crystal & space group & method & result \\
\hline
TmCr$_{2}$Si$_{2}$ & I4/mmm, No. 139 & r²SCAN & average Bader charge of Tm 1.60 e; average Bader charge of Cr 0.43 e; average Bader charge of Si -1.24 e \\
Sc$_{6}$GeP$_{2}$Se$_{3}$ & C2/m, No. 12 & r²SCAN & average Bader charge of Sc 1.66 e; average Bader charge of Ge -1.89 e; average Bader charge of P -1.89 e; average Bader charge of Se -1.42 e \\